DFT results

Crystal & Symmetry & Theory & Remark & Result \\
\hline
AgH$_{4}$WNTe$_{4}$ & I-4 & rev-vdW-DF2 & - & mean atomic volume 21.4 A^3/atom \\
MgSn$_{3}$C & Pm-3m & PET-MAD-S 1.6 (machine-learned potential) & - & mean atomic volume 21.8 A^3/atom \\
Mg$_{2}$ZnBN$_{3}$ & P6$_{3}$/mmc & hybrid DFT (HSE06) & - & average electron effective mass 0.28 m₀ \\
Y$_{3}$O$_{2}$ & R-3m & DFT (PBEsol) & doubtful: the average over energy may be far from the value at the Fermi level itself, and can even change the other way & DOS near E$_{F}$ (about ±0.2 eV) 0.855 states/eV per atom \\